{"formula": "Ca2RhSi", "sg": "Amm2", "xc": "r²SCAN", "formation energy [eV per atom]": -0.63}
{"formula": "TaNb2Se5", "sg": "R3m", "xc": "r2SCAN+rVV10", "formation energy [eV per atom]": -1.01}
{"formula": "V2Mn2C3", "sg": "No. 63", "xc": "r²SCAN", "formation energy [eV per atom]": -0.24}
{"formula": "HfTaFe4", "sg": "F-43m", "xc": "r²SCAN", "formation energy [eV per atom]": -0.16}